Computed values

DFT (PBE) gives hexagonal BaVS₃ (space group P6₃/mmc, no. 194) a formation energy of -1.4 eV/atom. PBE+D3(BJ) predicts that rocksalt MgO (uniaxial strain ε = +0.75% along [110]) has a mean electron effective mass of 0.35 m_e.